Computed values

[DFT (r2SCAN)] AcAlO3(211) (space group Pm-3m): IP = 6.16 eV
[DFT (r2SCAN)] La8Pt8H (space group Cmm2), no spin: volume = 23.9 Å^3/atom